rev-vdW-DF2 gives a single Ni_N substitution 0.8 Å below the N-terminated (10-11) surface of ε-TaN (Ni relaxes off the site) a z(Ni) − z(top atoms of clean surface) of 0.23 Å, a distance of Ni from the ideal lattice position of 1.19 Å, a shortest Ni–N distance of 2.11 Å, a shortest Ni–Ta distance of 2.47 Å, a Bader net atomic charge Q(Ni) of -0.58 e and a largest shift in a host atom's position of 0.15 Å.